{"formula": "Nb5AlSb2", "sg": "I4/mcm", "xc": "r²SCAN", "theoretical bandgap [eV]": 0.00}
{"formula": "La2ZnGa4Al3", "sg": "P-4m2", "xc": "r²SCAN", "theoretical bandgap [eV]": 0.00}
{"formula": "monoclinic K2Cu2PaSe4", "sg": "C2/m", "xc": "r²SCAN+rVV10", "theoretical bandgap [eV]": 0.58}
{"formula": "triclinic NiTeO2", "sg": "P1", "xc": "HSE06", "theoretical bandgap [eV]": 2.47}
{"formula": "monoclinic In4Ti3Br12", "sg": "Cm", "xc": "HSE06", "theoretical bandgap [eV]": 1.72}
{"formula": "triclinic RaGa2GeS6", "sg": "P1", "xc": "HSE06", "theoretical bandgap [eV]": 3.82}
{"formula": "cubic Mg3Pt4B3", "sg": "I-43d", "xc": "r²SCAN", "theoretical bandgap [eV]": 0.00}
{"formula": "monoclinic C5H9NO", "sg": "P2_1/c", "xc": "HSE06", "theoretical bandgap [eV]": 6.03}
{"formula": "Na2Sc2ZrSe6", "sg": "C2/m", "xc": "r²SCAN+rVV10", "theoretical bandgap [eV]": 1.26}
{"formula": "orthorhombic CaLaGa3O7", "sg": "Cmm2", "xc": "HSE06", "theoretical bandgap [eV]": 5.02}
{"formula": "tetragonal Ag5GaBr8", "sg": "I-4m2", "xc": "HSE06", "theoretical bandgap [eV]": 2.82}
{"formula": "orthorhombic ZrTi4N6", "sg": "Cmcm", "xc": "HSE06", "theoretical bandgap [eV]": 0.00}
{"formula": "monoclinic Li2Y2PaSe6", "sg": "C2/m", "xc": "HSE06", "theoretical bandgap [eV]": 1.79}
{"formula": "monoclinic Li3Tb2TmSe6", "sg": "C2/m", "xc": "HSE06", "remark": "4f levels left out", "theoretical bandgap [eV]": 2.36}
{"formula": "rhombohedral BaB2H6", "sg": "R3m", "xc": "r²SCAN+rVV10", "theoretical bandgap [eV]": 4.02}
{"formula": "AuNb(PO4)2", "sg": "C2/m", "xc": "HSE06", "theoretical bandgap [eV]": 2.53}
{"formula": "orthorhombic CsReCl4", "sg": "Ama2", "xc": "HSE06", "theoretical bandgap [eV]": 1.81}
{"formula": "tetragonal BaCa4Ag5", "sg": "P4/mmm", "xc": "r²SCAN", "theoretical bandgap [eV]": 0.00}
{"formula": "rhombohedral AuVS2", "sg": "R-3m", "xc": "HSE06", "theoretical bandgap [eV]": 0.62}
{"formula": "monoclinic K2Li2ZrSe4", "sg": "C2/m", "xc": "HSE06", "theoretical bandgap [eV]": 1.67}
{"formula": "orthorhombic CsNaTiO3", "sg": "Cmcm", "xc": "HSE06", "theoretical bandgap [eV]": 5.16}
{"formula": "rhombohedral RhPt8Ga6", "sg": "R-3", "xc": "r²SCAN", "theoretical bandgap [eV]": 0.00}
{"formula": "monoclinic CrFeGe2", "sg": "P2_1", "xc": "HSE06", "theoretical bandgap [eV]": 0.00}
{"formula": "rhombohedral LaInTe2", "sg": "R3m", "xc": "HSE06", "theoretical bandgap [eV]": 0.78}
{"formula": "orthorhombic Ba2HoCu3O7", "sg": "Pmmm", "xc": "r²SCAN", "remark": "4f levels left out", "theoretical bandgap [eV]": 0.00}
{"formula": "triclinic C19H13BrO3S", "sg": "P-1", "xc": "HSE06", "theoretical bandgap [eV]": 3.54}
{"formula": "monoclinic AgGeIrO6", "sg": "C2/c", "xc": "r²SCAN", "theoretical bandgap [eV]": 0.00}
{"formula": "monoclinic Na4NiRhO6", "sg": "C2", "xc": "HSE06", "theoretical bandgap [eV]": 1.53}
{"formula": "Li3PaSn2Te6", "sg": "C2/m", "xc": "r²SCAN+rVV10", "theoretical bandgap [eV]": 0.63}
{"formula": "monoclinic Li3GdAt6", "sg": "C2", "xc": "HSE06", "theoretical bandgap [eV]": 3.29}
{"formula": "monoclinic Li5SiN3", "sg": "C2/c", "xc": "HSE06", "theoretical bandgap [eV]": 3.64}
{"formula": "orthorhombic Lu2PdO4", "sg": "Cmce", "xc": "r²SCAN", "theoretical bandgap [eV]": 0.75}